Calculated properties

With DD-PBE0 on HSE06 geometries, we obtain for an O–Al defect pair (O$_\text{i}$–Al$_\text{Si}$) in 4H-carborundum (4H polytype, charge 0, spin 1/2, on the quasi-cubic site of Si, about Cs symmetry, nucleus: C with 3 Si at 1.86 to 1.88 Å and 1 Al at 1.97 Å, 3.07 Å from the atom with the most spin) a carbon-13 contact hyperfine coupling of 30.3 MHz, an anisotropic ¹³C HFC A$_{aniso}$ (A∥ = A$_{iso}$ + 2A_aniso) of 5.47 MHz and an integrated spin magnetization in the atom's Voronoi volume of 0.054 electrons.